Computed values

Crystal & Symmetry & Case & Functional & Result & measured \\
\hline
BaAl(BO3)F2 & P-62c & temperature: 300 & HSE06 & lattice thermal conductivity along the most conductive direction at room temperature from the Boltzmann transport equation with HSE06 2.44 W/m·K; average lattice thermal conductivity without isotope scattering at room temperature from the Boltzmann transport equation using HSE06 2.24 W/m·K; 4ph share of the total scattering rate of heat-carrying phonons at room temperature (HSE06 phonon BTE) 19.4 %; Λ at κ_cum/κL = 0.5 (HSE06 phonon BTE, 300 K) 7.5 nm; κph(300 K) along a from HSE06 Boltzmann transport calculations 2.44 W/m·K; lattice thermal conductivity along the b axis at room temperature from the Boltzmann transport equation with HSE06 2.44 W/m·K & - \\
Sr3GeO & Pnma & - & HSE06 & lattice thermal conductivity along the most conductive direction at room temperature from the Boltzmann transport equation with HSE06 2.02 W/m·K; HSE06 isotope effect P = κ_pure/κ_nat − 1 on the lattice thermal conductivity at room temperature 0.91 % & - \\
CuNbO3 & C2/m & - & HSE06 & lattice thermal conductivity along the most conductive direction at room temperature from the Boltzmann transport equation with HSE06 4.27 W/m·K; HSE06 isotope effect P = κ_pure/κ_nat − 1 on the lattice thermal conductivity at room temperature 0.21 % & - \\
cubic PtCd6O8 & Fm-3m & - & HSE06 & lattice thermal conductivity along the most conductive direction at room temperature from the Boltzmann transport equation with HSE06 4.70 W/m·K & - \\
tetragonal Ga3CuAs2Te2 & P-4m2 & temperature: 300 & HSE06 & lattice thermal conductivity along the most conductive direction at room temperature from the Boltzmann transport equation with HSE06 13.81 W/m·K; average lattice thermal conductivity without isotope scattering at room temperature from the Boltzmann transport equation using HSE06 11.92 W/m·K; 4ph share of the total scattering rate of heat-carrying phonons at room temperature (HSE06 phonon BTE) 13.0 %; Λ at κ_cum/κL = 0.5 (HSE06 phonon BTE, 300 K) 89.3 nm; κph(300 K) along a from HSE06 Boltzmann transport calculations 13.81 W/m·K; lattice thermal conductivity along the b axis at room temperature from the Boltzmann transport equation with HSE06 13.81 W/m·K & - \\
β-Mg2SiO4 & - & temperature: 300 & HSE06 & lattice thermal conductivity along the most conductive direction at room temperature from the Boltzmann transport equation with HSE06 22.09 W/m·K; average lattice thermal conductivity without isotope scattering at room temperature from the Boltzmann transport equation using HSE06 18.46 W/m·K; 4ph share of the total scattering rate of heat-carrying phonons at room temperature (HSE06 phonon BTE) 3.7 %; Λ at κ_cum/κL = 0.5 (HSE06 phonon BTE, 300 K) 64.0 nm; κph(300 K) along a from HSE06 Boltzmann transport calculations 22.09 W/m·K; lattice thermal conductivity along the b axis at room temperature from the Boltzmann transport equation with HSE06 16.62 W/m·K & Mg2SiO4 (forsterite, Pnma): thermal conductivity = 5.12 W/(m K) (average over directions) \\
zinc-blende GaN & F-43m & - & HSE06 & lattice thermal conductivity along the most conductive direction at room temperature from the Boltzmann transport equation with HSE06 226.27 W/m·K; HSE06 isotope effect P = κ_pure/κ_nat − 1 on the lattice thermal conductivity at room temperature 43.93 % & - \\
tetragonal Ga4GeSb2Te & I-42m & temperature: 300, grain: 1 & HSE06 & lattice thermal conductivity along the most conductive direction at room temperature from the Boltzmann transport equation with HSE06 13.46 W/m·K; average lattice thermal conductivity without isotope scattering at room temperature from the Boltzmann transport equation using HSE06 13.26 W/m·K; 4ph share of the total scattering rate of heat-carrying phonons at room temperature (HSE06 phonon BTE) 10.6 %; Λ at κ_cum/κL = 0.5 (HSE06 phonon BTE, 300 K) 125.9 nm; κph(300 K) along a from HSE06 Boltzmann transport calculations 13.46 W/m·K; lattice thermal conductivity along the b axis at room temperature from the Boltzmann transport equation with HSE06 13.46 W/m·K & - \\